First-principles data

Within BEEF-vdW, a cubic Rh4InSe8(001) slab (space group F-43m) (film 15.8 angstroms in thickness) is found to have a WF of 5.5 eV. Within DFT-PBEsol, a rhombohedral VPd2Au(11-20) slab (space group R3m) (film 8.3 angstroms in thickness) is found to have a WF of 4.7 eV. a trigonal SrMgAg2Zn2(11-20) slab (space group P-3m1) (film 6.8 angstroms in thickness) was studied in DFT-HSE06, where its WF equals 3.4 eV. Within r2SCAN+SOC, a monoclinic HfNb3C2N2(010) slab (space group Cm) (film 6.1 angstroms in thickness) is found to have a WF of 4.0 eV. The (100) surface of Cu8Si (space group I4/mmm) (15.0 Å film) was studied in DFT-r2SCAN, where its WF equals 4.3 eV. Neutral V_{Ta} (13-fold site) in a sheet of Ta2Se (54-atom supercell) was studied in DFT-r2SCAN (remark: doubtful), where its WF equals 3.9 eV. a hexagonal YPt2Sn(10-10) slab (space group P63/mmc) (film 7.8 angstroms in thickness) was studied in DFT-PBEsol, where its WF equals 3.9 eV. Within DFT-PBEsol, a cubic Nb4SnSe8(001) slab (space group F-43m) (film 5.3 angstroms in thickness) is found to have a WF of 4.8 eV. Within DFT-HSE06, a tetragonal YMn2Ge2(100) slab (space group I4/mmm) (film 3.9 angstroms in thickness) (remark: doubtful) is found to have a WF of 4.0 eV. a rhombohedral RuRh4(10-11) slab (space group R-3m) (film 9.2 angstroms in thickness) was studied in OFR2, where its WF equals 4.8 eV. Within DFT-PBEsol, a hexagonal Mg4Rh2SnGe(11-20) slab (space group P-6m2) (film 4.4 angstroms in thickness) is found to have a WF of 3.9 eV. Within DFT-r2SCAN, an orthorhombic YAlC(110) slab (space group Cmcm) (film 6.5 angstroms in thickness) is found to have a WF of 3.0 eV. Within rev-vdW-DF2, a FeB-type hafnium monosilicide(001) slab (film 7.8 angstroms in thickness) is found to have a WF of 4.3 eV. Within DFT-HSE06, an orthorhombic NbRu4CuAl4(010) slab (space group Amm2) (film 4.2 angstroms in thickness) is found to have a WF of 4.6 eV. a tetragonal CeCu2Si2(100) slab (space group I4/mmm) (film 8.1 angstroms in thickness) was studied in r2SCAN+D4, where its WF equals 3.9 eV. Within DFT-HSE06, a tetragonal CoPd4Al5(101) slab (space group P4/mmm) (film 8.7 angstroms in thickness) (remark: doubtful) is found to have a WF of 4.2 eV. Within DFT (LDA), a slab model of the (001) surface of YMnGe (≈14-Å-thick layer with the outermost Y substituted by La, indices in the ordered crystal's lattice basis) is found to have a WF of 2.6 eV. Within vdW-DF-C09, a trigonal Ta3W4Mo2(10-10) slab (space group P-3m1) (film 7.8 angstroms in thickness) is found to have a WF of 3.7 eV. The (100) surface of VPd5 (space group Cmmm) (7.7 Å film) was studied in DFT-PBEsol, where its WF equals 5.0 eV. Within PBEsol+SOC, a cubic TmPt3(111) slab (space group Pm-3m) (film 4.7 angstroms in thickness) is found to have a WF of 4.1 eV. a tetragonal YbFe4Ge2(100) slab (space group P42/mnm) (film 10.6 angstroms in thickness) was studied in rMS-RPBEl, where its WF equals 4.2 eV. The (001) surface of CaRuO3 (space group Pnma) (5.3 Å film) was studied in DFT-PBEsol, where its WF equals 4.2 eV. A nanosheet of monoclinic HfZr2TiTe8 (space group P2/m) (1-layer slab) was studied in HSE06+D3(BJ), where its WF equals 4.8 eV. Within DFT-PBEsol, a slab model of the (110) surface of VPt8 (~12 Å thick) is found to have a WF of 5.5 eV.